Computed values

rev-vdW-DF2 gives MoOF4 adsorbed on Mo(110) with an B precoverage of 23.2 nm⁻² (1.12 nm² cell) (remark: this method missed its lab check on clean surfaces) a surface binding energy of the adsorbate, Eb (negative if bound) of -0.43 eV.
r2SCAN+rVV10 predicts that H2S adsorbate on the clean (0001) surface of ruthenium (coverage 0.99 per nm², intact) (remark: this method missed its lab check; at best metastable, as a reacted form is lower in r2SCAN+rVV10) has an adsorption energy, negative when adsorption is favourable of -1.33 eV.